Computed values

compound; case; theory; remark; Ea along the proposed path (from separately adsorbed reactants) [eV]
Al(CH3)2* + MoCl5* → Al(CH3)2Cl* + MoCl4* on Mo(111); -; RPBE//rev-vdW-DF2; "a lower minimum lies just before the saddle; no saddle was found on the path; further bonds break past the saddle"; 0.13
the reaction AlCl* + H* → Al* + HCl* on Ru(0001); -; rev-vdW-DF2; "this method missed its lab check; no saddle was found on the path"; 2.19
the reaction acac* + HCOOH* → Hacac* + HCOO* on Cu(111); Hacac: acetylacetone (enol), acac: acetylacetonate; rev-vdW-DF2; "this method missed its lab check; no saddle, as the path falls straight to the products; the top lies below the separated reactants or products"; -0.10
the reaction AlH(CH3)2* + CuCl* → AlH(CH3)2Cl* + Cu* on Al-terminated θ-CuAl2(001); -; RPBE//rev-vdW-DF2; no saddle, as the path falls straight to the products; 0.55
surface step H2O* + Cl* ⟶ HCl* + OH* on CoSi2(111) terminated by Si; -; RPBE//rev-vdW-DF2; "a lower minimum lies just before the saddle; no saddle was found on the path; the top lies below the separated reactants or products"; 0.13
reaction acac* + HI* → Hacac* + I* on Rh(111); Hacac: acetylacetone (enol), acac: acetylacetonate; r²SCAN+rVV10//rev-vdW-DF2; "the same calculation in rev-vdW-DF2 missed its lab check; no saddle, as the path falls straight to the products; the slab's lower magnetic state isn't used; the top lies below the separated reactants or products"; -0.17
the reaction TiCl* + H* → Ti* + HCl* on Si-terminated TiSi(210) (axes b < c < a); -; rev-vdW-DF2; "this method missed its lab check; no saddle was found on the path"; 2.47
elementary reaction Ta(NH2)Br2* + H* → Ta(NH2)Br* + HBr* on ε-TaN(10-11) with N termination; -; rev-vdW-DF2; "this method missed its lab check; no saddle, and the path may rise further"; 3.16